Simulation summary

Ag incorporated on the Ti sublattice (Ag_Ti) in cubic titanium(IV) carbide was studied in DFT (PBEsol) (remark: not checked against measurements), where its isotropic principal value of the elastic dipole (positive if it expands the crystal) equals 5.3 eV.
a (001) superlattice of rock-salt MgO and BeO (5 and 1 cation planes in turn, stress-free, space group P21, pseudocubic axes a ≤ b, single domain at 0 K and fixed strain) was studied in r2SCAN+rVV10 with PBEsol's Born charges and ε∞ (remark: not checked against measurements; functionals give different space groups; r2SCAN+rVV10 misses the rise in permittivity seen in real (Be,Mg)O films), where its permittivity between fields of ±1 MV/cm (normal to the layers) equals 11.5, its polarization induced by 1 MV/cm (normal to the layers) equals 0.93 μC/cm² and its energy density stored at 1 MV/cm (normal to the layers) equals 0.46 J/cm³.
one Ni atom on free-standing monolayer 1H-MoS2 with two S vacancies, one in each face and as close as they can be, at 2% biaxial tension (at the transition state for passing through) was studied in r2SCAN+rVV10 (remark: the spin state depends on the k-mesh; the top is a crossing of two electronic states), where its Hirshfeld moment of Ni equals 0.00 μB and its net spin moment equals 0 μB.
Within rev-vdW-DF2 with HSE06 band edges, the P interstitial (P_i) in magnesium monoxide (each chemical potential set to the energy per atom of the pure element) (remark: a lower state may be missing; an unsure finite-size correction; not checked against measurements) is found to have a formation energy with Fermi level in mid gap of 9.15 eV and a most stable charge with Fermi level in mid gap of 3 e.
Within transition-state theory on optB88-vdW//r2SCAN+rVV10, the reaction RuO4 → RuO3* + O* at a full inhibitor layer of acetic acid (bound by AcOH → C2H3O2* + ½ H2; 6.7 per nm²), less one molecule per cell, on bare Cu(111) (1.48 nm² cell, gas at 10 Pa) (remark: not checked against measurements; the inhibitors move aside, over an unknown barrier; with estimated vibrations) is found to have a Arrhenius activation energy of the reaction from the adsorbed state (250 °C) of 1.26 eV, a log10 of the rate constant of the reaction from the adsorbed state in s⁻¹ (250 °C) of 1.0, a log10 of the reverse rate constant in s⁻¹ (250 °C) of 12.1 and a log10 of the forward rate per site in s⁻¹, ignoring the reverse reaction (250 °C) of 1.0.
Ti(NH)Br adsorbed on N/Ti-terminated TiN(100) was studied in optB88-vdW//rev-vdW-DF2 (remark: the same calculation in rev-vdW-DF2 missed its lab check), where its formation energy (against Ti(s), HBr(g), NH3(g) and H2(g)) equals -2.77 eV.
An O atom (bonded to 3 In; 3.09 Å from the defect) at interstitial H (charge +1; as a hydroxyl; nearest metals In at 2.5 Å, In at 2.6 Å, In at 2.9 Å, In at 3.1 Å and In at 3.3 Å) in amorphous form of In2O3 was studied in HSE06 on r2SCAN geometries (remark: such values missed their lab check; a learned potential made the glass; the structure isn't a minimum in HSE06), where its quadrupole coupling C_Q of ¹⁷O equals -2.22 MHz.
Within transition-state theory on r2SCAN+rVV10, the etch step (*O)3Si(OH) + H2O(g) → (*O)2Si(OH)2 + *OH (H2O breaking the Si-O back bond, with a neighbouring group of the surface as the proton's relay) on amorphous SiO2 with a surface OH density of 4.1 nm⁻² (Si site, reactant r(Si-O) = 1.59, 1.62, 1.64, 1.65 Å, rupture of the 1.65 Å bond, A_cell = 1.45 nm²) (remark: this method missed its lab check on barriers; a higher saddle may lie on the way; one patch of a glass that a learned potential made; one site of one small amorphous model; the surface is metastable, as it has a lower form) is found to have a log10 of the rate of crossing the barrier in s⁻¹ (from the gas at 1 Torr, per free site, 250 °C) of -5.5, a log10 of the rate of crossing the barrier in s⁻¹ (from the gas at 1 Torr, per free site, 600 °C) of -2.7, a log10 of the rate constant of crossing the barrier in s⁻¹ (from the adsorbed state, 25 °C) of -11.0, a log10 of the rate constant of crossing the barrier in s⁻¹ (from the adsorbed state, 250 °C) of -1.3 and a log10 of the rate constant of crossing the barrier in s⁻¹ (from the adsorbed state, 600 °C) of 3.8.
dissociative electron capture by gaseous AsFCl to give AsCl + F⁻ was studied in ωB97M-V//ωB97X-D3(BJ) (remark: not checked against measurements), where its thermochemical threshold energy at 0 K equals 1.05 eV.
Within ωB97M-V/SMD//B3LYP-D4 with no outer waters, aqueous [NiBr(H2O)5]⁺ (octahedral, triplet) is found to have an intrinsic atomic orbital charge on Ni of 1.35 e, an intrinsic atomic orbital charge on the Br ligand of -0.78 e, a mean intrinsic atomic orbital charge per water ligand of 0.09 e, an intrinsic atomic orbital charge on the most positive H of 0.434 e and a spin population on Ni of 1.76.
non-polar orthorhombic (Pbcn) Hf0.5Zr0.5O2 with Bi on 12.5% of the cation sites and compensating vacancies on 3.12% of the O sites (stress-free, one quasi-random Hf14Zr14Bi4O62 cell) was studied in DFT (PBEsol) (remark: not checked against measurements), where its shortest edge of the pseudocubic cell equals 5.009 Å, its middle edge of the pseudocubic cell equals 5.222 Å and its longest edge of the pseudocubic cell equals 5.669 Å.
Within transition-state theory on r2SCAN+rVV10, the reaction Si-O + HCl → Si-Cl + H-O of one molecule with one Si-O bond in porous organosilicate glass (SiCOH) with two methyl groups to three Si (modelled as Si27C18O45H54) (at one 1.63 Å bond picked for a low product, with the attacked Si bonded to 3 O and 1 C, and the leaving O to 2 Si at an angle of 151° to the bond) (remark: not checked against measurements; the glass is a bond-switching model; may be several orders of magnitude too high; rough, as the saddle's unstable mode wasn't resolved; no tunnelling or back reaction) is found to have a log10 of the rate constant in s⁻¹ (once the molecule is beside the bond, 25 °C) of -10.7 and a log10 of the rate per bond in s⁻¹ (in equilibrium with the gas at 1 bar, 25 °C) of -12.0.
Within ωB97M-V without VV10//ωB97X-D3(BJ), gaseous MgF(NH2) (name: amidofluoromagnesium) is found to have a dipole moment of 2.05 D.
Within ωB97M-V/SMD//B3LYP-D4, the reaction of H2O2 with GeH2(SiH3)2 in water to give GeH2(OOH)(SiH3) and SiH4 (non-ionized species at 1 mol·L⁻¹ in pure water, solvent not modeled explicitly) (remark: checked against only a few measurements) is found to have a Gibbs energy of reaction at 25 °C of 2.1 kJ/mol and an electronic energy of reaction of 8.7 kJ/mol.
Within rev-vdW-DF2, the reaction Ir(acac)(CO)2(g) + 1/2 SiH4(g) → Ir(s) + 1/2 SiH3OC(CH3)(CHC(CH3)(O))(g) + 2 CHCOH(g) + 1/2 CO2(g) (acac: acetylacetonate) (remark: this method missed its lab check, putting depositions too far uphill) is found to have an electronic reaction energy of 4.82 eV, a reaction free energy with each gas at 1 bar (200 °C) of 3.46 eV, a reaction free energy with each gas at 1 bar (300 °C) of 3.20 eV and a reaction free energy with each gas at 1 bar (400 °C) of 2.93 eV.
the polar Pca2₁ phase of Hf0.5Zr0.5O2 with 3.12 cat.% Mg and compensating vacancies on 1.56% of O sites ((001)-oriented film, ε = -3% (biaxial), one Zr16Hf15MgO63 special quasirandom structure, monodomain, x1 along the long cell axis, x3 along P referenced to fluorite) was studied in r2SCAN meta-GGA (remark: not checked against measurements), where its piezoelectric constant e31 equals -0.36 C/m², its piezoelectric constant e32 equals -1.77 C/m², its piezoelectric constant e15 equals 0.05 C/m² and its piezoelectric constant e24 equals 0.90 C/m².
Within r2SCAN meta-GGA, a Zn atom (bonded to 4 O; 2.81 Å from the defect) at an O vacancy holding two H (charge +2; as one H on metal and a hydroxyl; the missing O was bonded to 3 In and 1 Zn; nearest metals In at 2.0 Å, In at 2.3 Å, In at 2.4 Å, Zn at 2.4 Å and Zn at 3.0 Å) in amorphous form of InGaZnO4 (remark: not checked against measurements; a learned potential made the glass; without the cell's charged background, about 0.2 eV higher per unit of positive charge; with the core hole its sign may differ) is found to have an initial-state Zn 1s binding-energy shift (relative to its element's mean in the defect-free film) of -0.16 eV and an initial-state Zn 1s binding-energy shift (relative to the same atom without the defect) of 0.14 eV.
the reaction FeCl3(g) → FeCl2(g) + Cl(g) was studied in B2GP-PLYP-D3(BJ)//ωB97X-D3(BJ) (remark: not checked against measurements), where its bond dissociation energy at 0 K equals 2.16 eV.
An O atom (bonded to 2 In and 1 Ga at 1.85 to 2.19 Å) in In-Ga-Zn oxide (amorphous, 4:1:1 metal atomic ratio) (non-defective cell, melt-quench realization 2) was studied in r2SCAN with semicore states (remark: such values missed their lab check; a learned potential made the glass), where its quadrupole coupling C_Q of ¹⁷O equals 4.50 MHz.
the reaction Co(tmeda)(C2H5)Cl* → Co(tmeda)Cl* + C2H5* on Al/Co-terminated CoAl(110) (tmeda: tetramethylethylenediamine) was studied in optB88-vdW//rev-vdW-DF2 (remark: the same calculation in rev-vdW-DF2 missed its lab check; the program warned about an electronic state; a lower path, on which other bonds change too, may exist; no saddle, as the path falls straight to the products), where its energy of the proposed path's top above the adsorbed reactant equals 0.25 eV.
Within r2SCAN meta-GGA, an O atom (bonded to 3 Ga; 2.26 Å from the defect) at interstitial H (charge +1; as a hydroxyl; nearest metals Ga at 2.3 Å, Ga at 2.3 Å, Ga at 2.8 Å, Ga at 2.8 Å and Ga at 3.2 Å) in amorphous Ga2O3 (remark: not checked against measurements; a learned potential made the glass; without the cell's charged background, about 0.2 eV higher per unit of positive charge; with the core hole its sign may differ) is found to have an initial-state O 1s binding-energy shift (relative to its element's mean in the defect-free film) of 0.43 eV and an initial-state O 1s binding-energy shift (relative to the same atom without the defect) of 0.16 eV.
Within CCSD(T)//ωB97X-D3(BJ), the gas-phase abstraction MoOCl3 + CH3 → MoOCl2 + CH3Cl (remark: the same calculation in ωB97M-V missed its lab check on activation energies; its basis overbinds saddles with such heavy atoms, so the barrier is probably too low) is found to have an activation enthalpy at 298 K (from separated reactants, triplet path) of 36.3 kJ/mol.
the unimolecular decomposition of the free ReBr3 cation to Br + ReBr2⁺ was studied in ωB97M-V//ωB97X-D3(BJ) (remark: not checked against measurements), where its dissociation energy at 0 K equals 3.28 eV.
NH adlayer on the Ru(10-11) surface (surface cell area 0.93 nm²) was studied in RPBE//rev-vdW-DF2, where its mean formation energy per adsorbate (13.0 per nm², against NH3(g) and H2(g)) equals 0.41 eV and its mean formation energy per adsorbate (15.1 per nm², against NH3(g) and H2(g)) equals 0.72 eV.